TaCN$_3$ [P6$_3$/m]
functional: PET-MAD, harmonic, on a structure that the potential relaxed and DFT didn't
lowest Γ-point optical phonon frequency from a machine-learned potential (negative if imaginary): 43 cm-1
highest zone-centre mode wavenumber from an ML force field neglecting LO/TO splitting: 1525 cm-1
lowest cell-doubling zone-boundary phonon frequency (MLIP, imaginary modes shown as negative): 24 cm-1
largest imaginary phonon frequency from a machine-learning potential (given as negative, 0 if none): 0 cm-1
phonon ω$_{max}$ (MLIP): 1531 cm-1
MLIP-predicted mean phonon wavenumber: 600 cm-1

La3B2 [P4/mbm]
functional: PET-OMat, harmonic, on a structure that the potential relaxed and DFT didn't
lowest Γ-point optical phonon frequency from a machine-learned potential (negative if imaginary): 16 cm-1
highest zone-centre mode wavenumber from an ML force field neglecting LO/TO splitting: 1003 cm-1
lowest cell-doubling zone-boundary phonon frequency (MLIP, imaginary modes shown as negative): 8 cm-1
largest imaginary phonon frequency from a machine-learning potential (given as negative, 0 if none): 0 cm-1
phonon ω$_{max}$ (MLIP): 1003 cm-1
MLIP-predicted mean phonon wavenumber: 278 cm-1

CuPtS$_2$ [P$\bar{4}$m2]
functional: PET-MAD, harmonic, on a structure that the potential relaxed and DFT didn't
lowest Γ-point optical phonon frequency from a machine-learned potential (negative if imaginary): 5 cm-1
highest zone-centre mode wavenumber from an ML force field neglecting LO/TO splitting: 476 cm-1
lowest cell-doubling zone-boundary phonon frequency (MLIP, imaginary modes shown as negative): 3 cm-1
largest imaginary phonon frequency from a machine-learning potential (given as negative, 0 if none): 0 cm-1
phonon ω$_{max}$ (MLIP): 476 cm-1
MLIP-predicted mean phonon wavenumber: 226 cm-1

Bi$_2$O$_3$ [P2$_1$2$_1$2$_1$]
functional: a learned potential, harmonic, on a structure that the potential relaxed and DFT didn't
lowest Γ-point optical phonon frequency from a machine-learned potential (negative if imaginary): 26 cm-1
highest zone-centre mode wavenumber from an ML force field neglecting LO/TO splitting: 599 cm-1
lowest cell-doubling zone-boundary phonon frequency (MLIP, imaginary modes shown as negative): 16 cm-1
largest imaginary phonon frequency from a machine-learning potential (given as negative, 0 if none): 0 cm-1
phonon ω$_{max}$ (MLIP): 626 cm-1
MLIP-predicted mean phonon wavenumber: 235 cm-1

CsClO$_4$ [P6$_3$]
functional: a learned potential, harmonic, on a structure that the potential relaxed and DFT didn't
lowest Γ-point optical phonon frequency from a machine-learned potential (negative if imaginary): 35 cm-1
highest zone-centre mode wavenumber from an ML force field neglecting LO/TO splitting: 1146 cm-1
lowest cell-doubling zone-boundary phonon frequency (MLIP, imaginary modes shown as negative): 15 cm-1
largest imaginary phonon frequency from a machine-learning potential (given as negative, 0 if none): 0 cm-1
phonon ω$_{max}$ (MLIP): 1180 cm-1
MLIP-predicted mean phonon wavenumber: 434 cm-1

BaCu$_4$N$_2$ [R$\bar{3}$m]
functional: PET-MAD, harmonic, on a structure that the potential relaxed and DFT didn't
lowest Γ-point optical phonon frequency from a machine-learned potential (negative if imaginary): 44 cm-1
highest zone-centre mode wavenumber from an ML force field neglecting LO/TO splitting: 618 cm-1
lowest cell-doubling zone-boundary phonon frequency (MLIP, imaginary modes shown as negative): -42 cm-1
largest imaginary phonon frequency from a machine-learning potential (given as negative, 0 if none): -42 cm-1
phonon ω$_{max}$ (MLIP): 618 cm-1

Zn3BN3 [P63/m]
functional: PET-MAD, harmonic, on a structure that the potential relaxed and DFT didn't
lowest Γ-point optical phonon frequency from a machine-learned potential (negative if imaginary): 76 cm-1
highest zone-centre mode wavenumber from an ML force field neglecting LO/TO splitting: 1161 cm-1
lowest cell-doubling zone-boundary phonon frequency (MLIP, imaginary modes shown as negative): 41 cm-1
largest imaginary phonon frequency from a machine-learning potential (given as negative, 0 if none): 0 cm-1
phonon ω$_{max}$ (MLIP): 1214 cm-1
MLIP-predicted mean phonon wavenumber: 448 cm-1

ScCo2Pt [P4mm]
functional: PET-OMat, harmonic, on a structure that the potential relaxed and DFT didn't
lowest Γ-point optical phonon frequency from a machine-learned potential (negative if imaginary): 9 cm-1
highest zone-centre mode wavenumber from an ML force field neglecting LO/TO splitting: 310 cm-1
lowest cell-doubling zone-boundary phonon frequency (MLIP, imaginary modes shown as negative): -23 cm-1
largest imaginary phonon frequency from a machine-learning potential (given as negative, 0 if none): -23 cm-1
phonon ω$_{max}$ (MLIP): 310 cm-1